Simulation summary

With WC, we obtain for Sr3Hf2NbO9 (P4/mmm) (remark: doubtful) a density of states within about 0.4 eV of the Fermi energy of 0.154 states/eV per atom.

Calculations on Mo2SeTe7W2 (Pm) (+2% biaxial strain in (001), no Poisson relaxation) with optB88-vdW yield a density of states within about 0.4 eV of the Fermi energy of 0.364 states/eV per atom.